gas-phase reaction between Si(OCH3)4 and atomic H yielding Si(OCH2)(OCH3)3 and H2 by abstraction | ωB97M-V//ωB97X-D3(BJ) | Eckart-barrier tunneling enhancement factor at the highest saddle point at 100 °C: 3.9 | Eckart-barrier tunneling enhancement factor at the highest saddle point at 200 °C: 2.3 | Eckart-barrier tunneling enhancement factor at the highest saddle point at 300 °C: 1.8 | Eckart-barrier tunneling enhancement factor at the highest saddle point at 400 °C: 1.5
the gas-phase reaction MoOF4 + Si(OH)(OSiH3)3 → MoO(OH)F3 + SiF(OSiH3)3, second reactant: a molecular model of a lone silanol; surface modeled: silica | ωB97M-V//ωB97X-D3(BJ) | Eckart-barrier tunneling enhancement factor at the highest saddle point at 100 °C: 1 | Eckart-barrier tunneling enhancement factor at the highest saddle point at 200 °C: 1 | Eckart-barrier tunneling enhancement factor at the highest saddle point at 300 °C: 1 | Eckart-barrier tunneling enhancement factor at the highest saddle point at 400 °C: 1
the gas-phase silylation AlF3 + SiH4 → Al(SiH3)F2 + HF | ωB97M-V//ωB97X-D3(BJ) | Eckart-barrier tunneling enhancement factor at the highest saddle point at 100 °C: 1 | Eckart-barrier tunneling enhancement factor at the highest saddle point at 200 °C: 1 | Eckart-barrier tunneling enhancement factor at the highest saddle point at 300 °C: 1 | Eckart-barrier tunneling enhancement factor at the highest saddle point at 400 °C: 1
gas-phase protolysis Ir(EtCp)(chd) + HI → Ir(chd)I + EtCpH, EtCpH: 1-ethylcyclopentadiene, chd: 1,3-cyclohexadiene | ωB97M-V//ωB97X-D3(BJ) | Eckart-barrier tunneling enhancement factor at the highest saddle point at 100 °C: 1 | Eckart-barrier tunneling enhancement factor at the highest saddle point at 200 °C: 1 | Eckart-barrier tunneling enhancement factor at the highest saddle point at 300 °C: 1 | Eckart-barrier tunneling enhancement factor at the highest saddle point at 400 °C: 1
gas-phase reaction Al(CH3)3 + Si(OH)2(OSiH3)2 → Al(OSi(OH)(OSiH3)2)(CH3)2 + CH4, second reactant: a molecular model of a geminal silanol; surface modeled: silica | ωB97M-V//ωB97X-D3(BJ) | Eckart-barrier tunneling enhancement factor at the highest saddle point at 100 °C: 1 | Eckart-barrier tunneling enhancement factor at the highest saddle point at 200 °C: 1 | Eckart-barrier tunneling enhancement factor at the highest saddle point at 300 °C: 1 | Eckart-barrier tunneling enhancement factor at the highest saddle point at 400 °C: 1
gas-phase reaction Hf(CH3O)(MeCp)2(CH3) + Si(NH2)4 → Hf(MeCp)2(CH3)(NH2) + Si(NH2)3(OCH3), second reactant: a molecular model of an amino group; surface modeled: silicon nitride | ωB97M-V//ωB97X-D3(BJ) | Eckart-barrier tunneling enhancement factor at the highest saddle point at 100 °C: 1 | Eckart-barrier tunneling enhancement factor at the highest saddle point at 200 °C: 1 | Eckart-barrier tunneling enhancement factor at the highest saddle point at 300 °C: 1 | Eckart-barrier tunneling enhancement factor at the highest saddle point at 400 °C: 1
gas-phase reaction Al(CH3)3 + Si(OOH)(OSiH3)3 → Al(OOSi(OSiH3)3)(CH3)2 + CH4, second reactant: a molecular model of a hydroperoxide; surface modeled: silica | ωB97M-V//ωB97X-D3(BJ) (remark: another of the model's groups binds in the highest saddle, which may lie too low) | Eckart-barrier tunneling enhancement factor at the highest saddle point at 100 °C: 1 | Eckart-barrier tunneling enhancement factor at the highest saddle point at 200 °C: 1 | Eckart-barrier tunneling enhancement factor at the highest saddle point at 300 °C: 1 | Eckart-barrier tunneling enhancement factor at the highest saddle point at 400 °C: 1
gas-phase reaction Hf(CH3)2Cp2 + Si(OH)(OSiH3)3 → Hf(CH3)Cp2(OH) + Si(CH3)(OSiH3)3, second reactant: a molecular model of a lone silanol; surface modeled: silica | ωB97M-V//ωB97X-D3(BJ) | Eckart-barrier tunneling enhancement factor at the highest saddle point at 100 °C: 1 | Eckart-barrier tunneling enhancement factor at the highest saddle point at 200 °C: 1 | Eckart-barrier tunneling enhancement factor at the highest saddle point at 300 °C: 1 | Eckart-barrier tunneling enhancement factor at the highest saddle point at 400 °C: 1
exchange reaction MoF6(g) + Zn(C2H5)2(g) → Mo(C2H5)F5(g) + Zn(C2H5)F(g) | ωB97M-V//ωB97X-D3(BJ) | Eckart-barrier tunneling enhancement factor at the highest saddle point at 100 °C: 1 | Eckart-barrier tunneling enhancement factor at the highest saddle point at 200 °C: 1 | Eckart-barrier tunneling enhancement factor at the highest saddle point at 300 °C: 1 | Eckart-barrier tunneling enhancement factor at the highest saddle point at 400 °C: 1
Al(CH3)3 + HI → Al(CH3)2I + CH4 (gas-phase protonolysis) | ωB97M-V//ωB97X-D3(BJ) | Eckart-barrier tunneling enhancement factor at the highest saddle point at 100 °C: 1.2 | Eckart-barrier tunneling enhancement factor at the highest saddle point at 200 °C: 1.1 | Eckart-barrier tunneling enhancement factor at the highest saddle point at 300 °C: 1.1 | Eckart-barrier tunneling enhancement factor at the highest saddle point at 400 °C: 1
ZrCl4 + H2O2 → Zr(OOH)Cl3 + HCl (gas-phase protonolysis) | ωB97M-V//ωB97X-D3(BJ) | Eckart-barrier tunneling enhancement factor at the highest saddle point at 100 °C: 1 | Eckart-barrier tunneling enhancement factor at the highest saddle point at 200 °C: 1 | Eckart-barrier tunneling enhancement factor at the highest saddle point at 300 °C: 1 | Eckart-barrier tunneling enhancement factor at the highest saddle point at 400 °C: 1
exchange reaction Co(CH2CHCH2)(CO)3(g) + Zn(C2H5)2(g) → Co(C2H5)(CO)3(g) + Zn(CH2CHCH2)(C2H5)(g) | ωB97M-V//ωB97X-D3(BJ) | Eckart-barrier tunneling enhancement factor at the highest saddle point at 100 °C: 1 | Eckart-barrier tunneling enhancement factor at the highest saddle point at 200 °C: 1 | Eckart-barrier tunneling enhancement factor at the highest saddle point at 300 °C: 1 | Eckart-barrier tunneling enhancement factor at the highest saddle point at 400 °C: 1
exchange reaction AlCl3(g) + SiH2I2(g) → AlCl2I(g) + SiH2ClI(g) | ωB97M-V//ωB97X-D3(BJ) | Eckart-barrier tunneling enhancement factor at the highest saddle point at 100 °C: 1 | Eckart-barrier tunneling enhancement factor at the highest saddle point at 200 °C: 1 | Eckart-barrier tunneling enhancement factor at the highest saddle point at 300 °C: 1 | Eckart-barrier tunneling enhancement factor at the highest saddle point at 400 °C: 1
SiH2Cl2 + HI → SiH2ClI + HCl (gas-phase protonolysis) | ωB97M-V//ωB97X-D3(BJ) | Eckart-barrier tunneling enhancement factor at the highest saddle point at 100 °C: 1 | Eckart-barrier tunneling enhancement factor at the highest saddle point at 200 °C: 1 | Eckart-barrier tunneling enhancement factor at the highest saddle point at 300 °C: 1 | Eckart-barrier tunneling enhancement factor at the highest saddle point at 400 °C: 1
gas-phase reaction Hf(CH3)2Cp2 + SiH(OSiH3)3 → HfH(CH3)2Cp + Si(OSiH3)3(cyclo[CHCHCHCHCH]), second reactant: a molecular model of a hydride; surface modeled: silica | ωB97M-V//ωB97X-D3(BJ) (remark: another of the model's groups binds in the highest saddle, which may lie too low) | Eckart-barrier tunneling enhancement factor at the highest saddle point at 100 °C: 1 | Eckart-barrier tunneling enhancement factor at the highest saddle point at 200 °C: 1 | Eckart-barrier tunneling enhancement factor at the highest saddle point at 300 °C: 1 | Eckart-barrier tunneling enhancement factor at the highest saddle point at 400 °C: 1
gas-phase reaction MoOF4 + cyclo[OSiH2OSiH2OSiH2] → MoO(OSiH2OSiH2OSiH2F)F3, second reactant: a molecular model of a siloxane ring of three Si; surface modeled: silica | ωB97M-V//ωB97X-D3(BJ) (ωB97X-V for some structures) | Eckart-barrier tunneling enhancement factor at the highest saddle point at 100 °C: 1 | Eckart-barrier tunneling enhancement factor at the highest saddle point at 200 °C: 1 | Eckart-barrier tunneling enhancement factor at the highest saddle point at 300 °C: 1 | Eckart-barrier tunneling enhancement factor at the highest saddle point at 400 °C: 1